formula & space group & case & theory & shear modulus [GPa] & Young's modulus [GPa] \\
\hline
cubic Ba1 Ir1 Si1 & P213, #198 & - & r²SCAN & 19 & 54 \\
rhombohedral O12 P3 Rb1 Sn2 & R-3c, #167 & - & r²SCAN & 54.3 & 143 \\
rhombohedral Ag1 O3 Ta1 & R-3c, #167 & - & r²SCAN & 81 & 214 \\
tetragonal Cu1 Na2 Nb1 S4 & P-42m, #111 & - & r²SCAN & 6 & 15 \\
cubic In3 Pd4 Y1 & Im-3m, #229 & - & r²SCAN & 29 & 81 \\
BaI2·H2O & Pnma & - & r²SCAN+rVV10 & 12 & 30 \\
tetragonal O4 Rh1 Ta1 & I41md, #109 & - & r²SCAN & 94 & 250 \\
hexagonal Ag1 Nd3 S7 Sn1 & P63, #173 & spin-paired calculation & r²SCAN & 27.3 & 71.3 \\
Heusler Co2MnSi & Fm-3m & - & r²SCAN & 129 & 328 \\
tetragonal Li2 S4 Sn1 Sr1 & I-42m, #121 & - & r²SCAN & 21.8 & 55.6 \\
hexagonal Be1 Te1 & P63mc, #186 & - & r²SCAN & 43 & 103 \\
PdAu2O4 & I41/a & - & r²SCAN & 48 & 131 \\
rhombohedral O12 Tl3 Tm1 U3 & R-3m, #166 & - & r²SCAN & 61 & 160 \\
tetragonal Ca1 Si2 Tc2 & I4/mmm, #139 & - & r²SCAN & 43.8 & 118 \\
monoclinic Au2 O4 Zn1 & P21/c, #14 & - & r²SCAN & 46 & 122 \\
KNa3Be2I8 & Pmc21 & - & r²SCAN+rVV10 & 4.6 & 12.4 \\
KTaCl6 & R-3 & - & r²SCAN+rVV10 & 5.5 & 14.7 \\
trigonal Mo2 O8 Sc1 Tl1 & P-3m1, #164 & - & r²SCAN+rVV10 & 19.7 & 51.4 \\
tetragonal Nb3 Re1 & P4/mmm, #123 & - & r²SCAN & 91.2 & 241 \\
tetragonal Al2 Pd5 Pr1 & I4/mmm, #139 & - & r²SCAN & 53 & 141 \\
orthorhombic B4 Be1 Mn4 & Immm, #71 & - & r²SCAN & 168.4 & 380 \\
rhombohedral Bi1 O3 Rh1 & R3c, #161 & - & r²SCAN & 58 & 155 \\
CaNi4B4 & P42/nmc & - & r²SCAN & 71.8 & 193 \\
orthorhombic Ge2 Li2 O5 & Ccc2, #37 & - & r²SCAN & 38 & 97 \\